r²SCAN-D4//ωB97X-D3(BJ) run on gas-phase electron-impact dissociative ionization NiOI + e⁻ → I⁺ + NiO + 2e⁻ (remark: not checked against measurements; includes a large, rough spin-orbit shift) finished: thermochemical threshold Eth(0 K) = 12.95 eV
B2GP-PLYP-D3(BJ)//ωB97X-D3(BJ) run on gas-phase dissociative ionization e⁻ + MoO(acac) → MoO + acac⁺ (rearranged) + 2 e⁻, acac: acetylacetonato (remark: not checked against measurements; a ground state's spin is unsure) finished: thermochemical threshold Eth(0 K) = 13.66 eV
CCSD(T)//ωB97X-D3(BJ) run on gas-phase DI channel e⁻ + CFI3 → 2e⁻ + CFI2⁺ + I finished: thermochemical threshold Eth(0 K) = 9.43 eV
r²SCAN-D4//ωB97X-D3(BJ) run on electron-induced dipolar dissociation of gaseous LaHCl2 into H⁻ and LaCl2⁺ (remark: not checked against measurements) finished: thermochemical threshold Eth(0 K) = 8.05 eV
B2GP-PLYP-D3(BJ)//ωB97X-D3(BJ) run on gas-phase ion-pair formation e⁻ + HCOOMe → O2CH⁻ + CH3⁺ + e⁻, parent molecule: methyl formate (remark: not checked against measurements) finished: thermochemical threshold Eth(0 K) = 10.04 eV
ωB97M-V//ωB97X-D3(BJ) run on gas-phase dissociative electron attachment e⁻ + ZrCpF2 → ZrCpF + F⁻ (remark: not checked against measurements) finished: thermochemical threshold Eth(0 K) = 3.42 eV
r²SCAN-D4//ωB97X-D3(BJ) run on the gas-phase ion-pair formation e⁻ + Mo(iPr)Cl5 → MoCl5⁻ + iPr⁺ + e⁻ (remark: not checked against measurements) finished: thermochemical threshold Eth(0 K) = 3.99 eV
B2GP-PLYP-D3(BJ)//ωB97X-D3(BJ) run on gas-phase ion-pair formation e⁻ + Nb(OMe) → Nb⁺ + OCH3⁻ + e⁻ (remark: not checked against measurements; an atom's spin-orbit lowering may be too small) finished: thermochemical threshold Eth(0 K) = 9.49 eV
CCSD(T)//ωB97X-D3(BJ) run on the gas-phase ion-pair formation e⁻ + SiF(OMe) → Si(OMe)⁺ + F⁻ + e⁻ (remark: not checked against measurements) finished: thermochemical threshold Eth(0 K) = 9.39 eV
PBE0-D3(BJ)//ωB97X-D3(BJ) run on gas-phase dissociative ionization e⁻ + TeH(OSiMe3) → TeH + OSiMe3⁺ (rearranged) + 2 e⁻ (remark: not checked against measurements) finished: thermochemical threshold Eth(0 K) = 8.57 eV
PBE0-D3(BJ)//ωB97X-D3(BJ) run on the gas-phase dissociative electron attachment e⁻ + n-C3F7 → C2F5⁻ + CF2, parent molecule: heptafluoropropyl radical (remark: not checked against measurements) finished: thermochemical threshold Eth(0 K) = 0.80 eV
r²SCAN-D4//ωB97X-D3(BJ) run on gas-phase dissociative electron attachment e⁻ + AlMe(vinyl) → Al(vinyl) + CH3⁻ (remark: not checked against measurements) finished: thermochemical threshold Eth(0 K) = 2.12 eV
ωB97M-V//ωB97X-D3(BJ) run on B(CF3)Cl⁻ + Cl dissociation channel of electron attachment to an isolated B(CF3)Cl2 molecule (remark: not checked against measurements; a ground state's spin is unsure) finished: thermochemical threshold Eth(0 K) = 3.70 eV
CCSD(T)//ωB97X-D3(BJ) run on gas-phase DEA channel YH2(NH2) + e⁻ → YH2⁻ + NH2 (remark: not checked against measurements; spin-contaminated) finished: thermochemical threshold Eth(0 K) = 3.37 eV
CCSD(T)//ωB97X-D3(BJ) run on reaction RuH2(CO)(g) + e⁻ → RuH2⁺(g, rearranged) + CO(g) + 2e⁻ (remark: not checked against measurements; a large triples correction) finished: thermochemical threshold Eth(0 K) = 9.94 eV
r²SCAN-D4//ωB97X-D3(BJ) run on the gas-phase dissociative electron attachment e⁻ + NbMe2 → NbMe⁻ + CH3 (remark: not checked against measurements; a ground state's spin is unsure) finished: thermochemical threshold Eth(0 K) = 2.12 eV
CCSD(T)//ωB97X-D3(BJ) run on gas-phase ion-pair formation e⁻ + Hf(OMe)3 → Hf(OMe)2⁺ + OCH3⁻ + e⁻ (remark: not checked against measurements) finished: thermochemical threshold Eth(0 K) = 9.62 eV
ωB97M-V//ωB97X-D3(BJ) run on electron ionization of gaseous Ru(CO)4(PF3) with neutral loss of Ru(CO)4 to leave PF3⁺ and 2 free electrons (remark: not checked against measurements) finished: thermochemical threshold Eth(0 K) = 12.87 eV
B2GP-PLYP-D3(BJ)//ωB97X-D3(BJ) run on the gas-phase dissociative ionization e⁻ + AlMe2(iBu) → AlMe(iBu)⁺ + CH3 + 2 e⁻ (remark: not checked against measurements) finished: thermochemical threshold Eth(0 K) = 9.24 eV
PBE0-D3(BJ)//ωB97X-D3(BJ) run on dissociative electron capture by gaseous SiCl(NH3) to form atomic chlorine and Si(NH3)⁻ (a loose cluster of fragments) (remark: not checked against measurements) finished: thermochemical threshold Eth(0 K) = 3.70 eV
r²SCAN-D4//ωB97X-D3(BJ) run on gas-phase dissociative ionization e⁻ + MoCp(OMe)2 → MoCp(OMe) + OCH3⁺ (rearranged) + 2 e⁻ (remark: not checked against measurements) finished: thermochemical threshold Eth(0 K) = 10.63 eV
PBE0-D3(BJ)//ωB97X-D3(BJ) run on gas-phase dissociative electron attachment e⁻ + Sn(OH)(dmamp) → Sn(OH) + dmamp⁻, dmamp: 1-dimethylamino-2-methyl-2-propoxo (remark: not checked against measurements) finished: thermochemical threshold Eth(0 K) = 2.22 eV
CCSD(T)//ωB97X-D3(BJ) run on gas-phase dissociative electron attachment e⁻ + tBuI → tBu + I⁻, parent molecule: tert-butyl iodide (remark: not checked against measurements) finished: thermochemical threshold Eth(0 K) = -0.64 eV
B2GP-PLYP-D3(BJ)//ωB97X-D3(BJ) run on In⁺ + OAc⁻ ion-pair channel in electron collisions with gas-phase In(OAc) (remark: not checked against measurements) finished: thermochemical threshold Eth(0 K) = 6.96 eV
ωB97M-V//ωB97X-D3(BJ) run on CF3CFCHCH2⁺ + F + 2e⁻ channel in electron ionization of gas-phase C2F5CH=CH2, parent molecule: 3,3,4,4,4-pentafluoro-1-butene finished: thermochemical threshold Eth(0 K) = 12.85 eV
PBE0-D3(BJ)//ωB97X-D3(BJ) run on the gas-phase ion-pair formation e⁻ + AlMe(tBu) → Al(tBu)⁺ + CH3⁻ + e⁻ (remark: not checked against measurements) finished: thermochemical threshold Eth(0 K) = 8.89 eV
r²SCAN-D4//ωB97X-D3(BJ) run on gas-phase dissociative ionization e⁻ + Si(OH)(OtBu)2 → Si(OtBu)2⁺ + OH + 2 e⁻ (remark: not checked against measurements) finished: thermochemical threshold Eth(0 K) = 11.19 eV
PBE0-D3(BJ)//ωB97X-D3(BJ) run on gas-phase dissociative electron attachment e⁻ + MoO2(acac) → MoO(acac)⁻ + O, acac: acetylacetonato (remark: not checked against measurements) finished: thermochemical threshold Eth(0 K) = 5.35 eV
B2GP-PLYP-D3(BJ)//ωB97X-D3(BJ) run on the gas-phase dissociative electron attachment e⁻ + NbF4Cl → NbF4 + Cl⁻ (remark: not checked against measurements) finished: thermochemical threshold Eth(0 K) = 0.13 eV
PBE0-D3(BJ)//ωB97X-D3(BJ) run on gas-phase dissociative ionization e⁻ + GeCl3(acac) → GeCl3⁺ + acac + 2 e⁻, acac: acetylacetonato (remark: not checked against measurements) finished: thermochemical threshold Eth(0 K) = 11.39 eV
B2GP-PLYP-D3(BJ)//ωB97X-D3(BJ) run on gas-phase dissociative electron attachment e⁻ + TiCl3(NEtMe) → TiCl3 + NEtMe⁻ (remark: not checked against measurements) finished: thermochemical threshold Eth(0 K) = 2.84 eV
CCSD(T)//ωB97X-D3(BJ) run on the gas-phase dissociative electron attachment e⁻ + dmp → (CH3)2NCH2CH2CH + H⁻, parent molecule: 3-dimethylaminopropyl radical (remark: not checked against measurements; a ground state's spin is unsure) finished: thermochemical threshold Eth(0 K) = 3.88 eV